DFT results

crystal & symmetry & system & theory & remark & result & experiment \\
\hline
gallium monoarsenide (GaAs) & P4$_{2}$/mnm, tetragonal & (100) facet, 6.9 Å film & LDA & - & ionization potential 5.2 eV & GaAs (F-43m): ionisation energy 5.34 eV (single crystal, (100) face, c(4x4) reconstruction) \\
SrNiH$_{6}$(11$\bar{2}$0) slab & R$\bar{3}$m, rhombohedral & 7.0 Å film & PBEsol & - & ionization potential 5.2 eV & - \\
Cu & Fm-3m & As substituting for Cu, 1 in 27 & r2SCAN+SOC & doubtful: it includes the strain energy of another functional's geometry & substitution energy 0.3 eV & - \\
CaTi$_{2}$In$_{2}$Ga$_{2}$ & Imm2, orthorhombic & - & WC & doubtful: it includes the strain energy of another functional's geometry & energy of mixing from CaTi2Ga4 and CaTi2In4 in the I4/mmm structure 31.42 meV/atom & - \\
Sr$_{2}$Pd$_{5}$P$_{2}$ & P4/mmm, tetragonal & neutral Sr vacancy (16-fold site), 36-atom cell & r2SCAN & - & mean outward shift of the defect site's first shell of neighbours -0.051 Å; largest shift of a host atom 0.084 Å & - \\
BeLa$_{3}$LuS$_{7}$ & P6$_{3}$, hexagonal & Sb substituting for S (site 1 of 3), 1 in 14 & SOGGA & - & net spin moment of the cell 0.943 μB; largest spin moment on one atom 0.224 μB & - \\
Bi$_{2}$Sb$_{4}$SeTe$_{8}$ & C2/m, monoclinic & two-dimensional (2D) nanosheet, 1 layer & r2SCAN+D3(BJ) & - & energy of formation -0.1 eV per atom & - \\
Ra$_{2}$TeF$_{2}$ & I4/mmm, tetragonal & As substituting for Te, 1 in 5 & r2SCAN & doubtful: the cell's symmetry or starting geometry may have kept it from a lower structure & mean distance from the doped site to its 20 nearest neighbours 4.103 Å & - \\
Nb$_{2}$MoSe$_{2}$Te$_{4}$ & P3m1, trigonal & - & rVV10 & - & density of states within about 0.4 eV of the Fermi level 0.659 states/eV per atom & - \\
LaZn$_{2}$In & - & (001)-oriented slab, about 8 Å thick (on the ordered crystal's own axes), with Cd for the outermost In & r2SCAN & - & work function 3.6 eV & - \\
Cu$_{2}$ZnIn$_{2}$S$_{5}$ & Cm, monoclinic & - & r2SCAN0 & - & calculated band gap 2.1 eV & - \\
MoIrCo$_{3}$Ni$_{3}$ & P$\bar{4}$m2, tetragonal & neutral Ir-on-Ni antisite (next to 4 Co, 4 Ir and 4 Ni), 32-atom cell, from the pure elements & r2SCAN & - & defect formation energy -0.1 eV & - \\
AuBiO$_{2}$ & - & (001)-oriented slab, about 12 Å thick (on the ordered crystal's own axes), with Sb for the outermost Bi & HISS & - & ionization potential 6.1 eV & - \\
CdZn$_{2}$Se$_{3}$ & I$\bar{4}$m2, tetragonal & - & HSE06 & - & lattice constant a 4.119 Å; lattice constant c 17.68 Å & - \\
TiRhGe(11$\bar{2}$0) slab & P6$_{3}$/mmc, hexagonal & 8.6 Å film & HSE06 & - & density of states within about 0.2 eV of the Fermi level 0.535 states/eV per atom & - \\
barium pyroselenite (BaSe$_{2}$O$_{5}$) & C2/c, monoclinic & - & HSE06+D3 & - & volume 17 Å³ per atom & - \\